A pair made of a Zn-site vacancy and a Zn-site vacancy in zinc-blende ZnS (F-43m) (charge -2, atom: Zn with 3 S at 2.25 to 2.28 Å, 4.1 Å from the defect) was studied in PBEsol ΔSCF on r2SCAN geometries (remark: such values missed their lab check, which had only other elements), where its core-level Zn 2p binding-energy shift (relative to the perfect crystal) equals 0.15 eV.